{"formula": "low-density non-crystalline InGaZnO4 (mass density 5.53 g/cm³)", "case": "O atom (of a hydroxyl; neighbours Ga at 1.90 Å (which has 4 O), Ga at 1.97 Å (6 O); H at 1.021 Å; 1.02 Å from the defect) at interstitial H (charge -1; as a hydroxyl; nearest metals Ga at 2.4 Å, Ga at 2.5 Å, Zn at 2.5 Å, Zn at 2.7 Å and In at 2.9 Å)", "xc": "HSE06 on r2SCAN geometries", "remark": "such values missed their lab check; a learned potential made the glass; metals trap two of the electrons, and in HSE06 such forms are almost never as stable as charge +1; includes a lasting rearrangement of the glass", "NQCC C_Q for ¹⁷O [MHz]": 7.24, "ηQ": 0.10}